With DFT-r2SCAN, we obtain for the (010) face of CaCeBiAuO6 (No. 6) a surface energy of 1.07 J/m².
Calculations on the (100) face of spinel cadmium thiochromite with DFT-r2SCAN yield a surface energy of 0.85 J/m².
With DFT-r2SCAN, we obtain for the (100) surface of Fe3Ni (P4/mmm) a surface energy of 2.37 J/m².
Calculations on the (310) face of Sr3BiMnFeTa2O12 (No. 9) with DFT-r2SCAN yield a surface energy of 1.03 J/m².
With DFT-r2SCAN, we obtain for the (103) surface of Na2CdZnBr4 (I-42m) a surface energy of 0.02 J/m².
Calculations on the (211) face of Zr2TaNb2Mn6Fe2Al2 (No. 82) with DFT-r2SCAN yield a surface energy of 2.14 J/m².
With DFT-PBEsol, we obtain for the (101) face of HfFeGaH (No. 129) a surface energy of 1.90 J/m².
With DFT-r2SCAN, we obtain for the (551) face of antimony sesquioxide (No. 227) a surface energy of 0.11 J/m².
With DFT-r2SCAN, we obtain for the (110) face of Cs5CuGe2S8 (No. 71) a surface energy of 0.17 J/m².
With DFT-r2SCAN, we obtain for the (211) face of TaRu3 (No. 221) a surface energy of 2.91 J/m².
Calculations on the (001) surface of Ge3N4 (Cm) with DFT-r2SCAN (remark: may be polar) yield a surface energy of 1.01 J/m².
Calculations on the (10-1) face of HfTi2O6 (No. 12) with DFT-r2SCAN yield a surface energy of 0.92 J/m².